Simulation summary

## UMo<sub>6</sub>S<sub>8</sub> (uranium molybdenum sulfide) (No. 148)
HISS results
maximum atom-resolved spin moment: 2.519 Bohr magnetons

## LaRhSi<sub>2</sub> (lanthanum rhodium silicide) (No. 63), (001) surface, thickness t = 8.4 Å
DFT-PBEsol results
calculated energy gap: 0.00 eV
expt.: bulk LaRhSi2 (oC16 (CeNiSi2 type), Cmcm): band gap 0 eV (a metal, no gap)

## LiVSi<sub>2</sub>O<sub>6</sub> clinopyroxene (No. 15), (001) surface, thickness t = 9.9 Å
r2SCAN+D3(BJ) results
maximum atom-resolved spin moment: 1.595 Bohr magnetons

## AuAg2Sn (I-4m2), Pd substituting for Au, 1 in 8
DFT (r2SCAN) results
electronic DOS in a window of about ±0.4 eV centered on the Fermi energy: 0.227 states/eV per atom

## intermetallic Mg<sub>9</sub>LaGa<sub>3</sub> (No. 2), substitutional Ag impurity at the Mg site (AgMg) (12-fold site), 1 in every 18 substituted
DFT-PBEsol results
electronic DOS in a window of about ±0.4 eV centered on the Fermi energy: 0.393 states/eV per atom

## intermetallic GdPt<sub>2</sub>In (No. 194), (10-10) surface, thickness t = 3.9 Å
DFT-PBEsol results
work function φ: 3.69 eV

## double perovskite Sc<sub>2</sub>MnNiO<sub>6</sub>, neutral Mn vacancy (VMn), 40-atom supercell
DFT (r2SCAN) results
remark: not the ground state
mean outward relaxation of the nearest neighbours around the defect: 0.149 Å
largest host-atom relaxation distance: 0.369 Å

## Cu14ZnIn (P4/mmm)
DFT-PBEsol results
electronic DOS in a window of about ±0.4 eV centered on the Fermi energy: 0.300 states/eV per atom

## InGa3P3As (Pm)
DFT-PBEsol results
V/N: 22.0 Å³ per atom

## Au2AgAl (P4/mmm), (110) surface, 4.4 Å film
DFT-PBEsol results
electronic DOS in a window of about ±0.2 eV centered on the Fermi energy: 0.527 states/eV per atom

## Ga<sub>3</sub>PAs<sub>2</sub> (No. 6)
DFT (r2SCAN) results
average bond length from Ga to its 4 closest atoms: 2.422 Å

## trigonal GdH<sub>3</sub>, neutral H vacancy (VH) (9-fold site), 24-atom supercell
DFT-PBEsol results
mean outward relaxation of the nearest neighbours around the defect: -0.035 Å
largest host-atom relaxation distance: 0.110 Å

## MgZn<sub>4</sub>O<sub>5</sub> (magnesium zinc oxide) (No. 160), substitutional Cl impurity at the O site (ClO) (site 2 of 5), 1 in every 20 substituted
DFT (LDA) results
remark: doubtful: it includes the strain energy of another functional's geometry
substitutional energy: 2.67 eV

## intermetallic BaCaRh<sub>4</sub>In<sub>2</sub> (No. 10)
SevenNet-l3i5 (machine-learned potential) results
V/N: 24.1 Å³ per atom

## C<sub>2</sub>BiO<sub>3</sub> (No. 12), neutral C vacancy (VC), 36-atom supercell, referenced to the pure elements
r2SCAN+rVV10 results
remark: doubtful: it includes the strain energy of another functional's geometry
ΔE<sub>f</sub>: 0.68 eV

## As<sub>5</sub>Te<sub>7</sub>I (No. 1), neutral antisite I on the Te sublattice (ITe) (site 3 of 7), 26-atom supercell
TASK results
remark: doubtful
total magnetization of the cell: 1.014 Bohr magnetons
maximum atom-resolved spin moment: 0.223 Bohr magnetons

## Hf<sub>2</sub>Zr<sub>2</sub>VN<sub>5</sub> (hafnium zirconium vanadium nitride) (No. 166), substitutional B impurity at the N site (B<sub>N</sub>) (next to 3 Hf and 3 Zr), 1 in every 20 substituted
HISS results
total magnetization of the cell: 10.88 Bohr magnetons
maximum atom-resolved spin moment: 2.270 Bohr magnetons

## LuTeH (No. 187), (11-20) surface, thickness t = 5.8 Å
SevenNet-l3i5 (machine-learned potential) results
surface energy: 0.70 J m⁻²

## La3Ga5SnO14 (P321)
G0W0+BSE results
n(589 nm) with excitonic effects: 1.961

## intermetallic Ti<sub>2</sub>Pd (No. 69)
HSEsol results
calculated energy gap: 0.00 eV

## Pb<sub>3</sub>SnS<sub>4</sub> (lead tin sulfide) (No. 11), (010) surface, thickness t = 8.3 Å
hybrid DFT (HSE06) results
calculated energy gap: 1.99 eV

## Tl<sub>2</sub>HfSe<sub>3</sub> (thallium hafnium selenide) (No. 11), (010) surface, thickness t = 4.0 Å
DFT (r2SCAN) results
ionization potential: 5.72 eV

## Cs<sub>2</sub>UO<sub>4</sub> (cesium uranium oxide) (No. 65), neutral O vacancy (VO) (4-fold site), 28-atom supercell
DFT-PBEsol results
calculated widest gap in the density of states around E<sub>F</sub>: 1.667 eV
calculated energy separation between the highest filled and lowest empty states: 0.000 eV

## Ge<sub>2</sub>Si (No. 4)
HLE17 results
calculated lowest direct band-gap energy E<sub>dir</sub>: 0.958 eV